{"compound": "MgIn2GeN4", "space_group": "I-42m", "system": "-0.5% biaxial strain in the (100) plane", "method": "HSE06", "computed lowest direct band-gap energy E_dir [eV]": 1.994, "E(ε) − E(0) [meV atom⁻¹]": 0.422, "average in-plane normal stress (+ tensile, − compressive) [GPa]": -1.007}